| Crystal | Space group | Case | Theory | Result |
|---|---|---|---|---|
| tetragonal AuCoMoTi(110) surface | P4mm | 6.7 Å film | DFT-PBE | WF 4.48 eV |
| monoclinic CuNaO2 | C2/m | lithium dopant on a sodium site, 1 in 12 | DFT-r2SCAN | energy of substitution -0.17 eV |